First-principles data

r2SCAN gives Sc2MoAl3 [#166] a shear modulus G of 77 GPa and a Young's modulus of 187 GPa.

r2SCAN predicts that the (001) face of TaSiAs [#129] (remark: on (001), next to As) has an Ea(H2(g) dissociative adsorption, r2SCAN) of 1.22 eV, an ETS for H2 dissociation in r2SCAN of 1.22 eV and a r²SCAN co-adsorption energy of adjacent H2 fragments of 0.53 eV.

r2SCAN predicts that the (010) face of ZnInAlSnN4 [#7] has a surface energy σ of 1.74 J/m².

r2SCAN gives Ni2Pt [#139] a formation energy of 0.02 eV atom⁻¹.

r2SCAN predicts that Ti5N6 [#12] has a shear modulus G of 171 GPa and a Young's modulus of 420 GPa.

r2SCAN predicts that the (01-14) face of AlTi6O3 [#164] has an electron work function of 3.44 eV.

r2SCAN predicts that NiPtGeSi [#11] has a shear modulus G of 76 GPa and a Young's modulus of 197 GPa.

r2SCAN predicts that Co2NiGe3 [Pnma] has a formation energy of -0.14 eV atom⁻¹.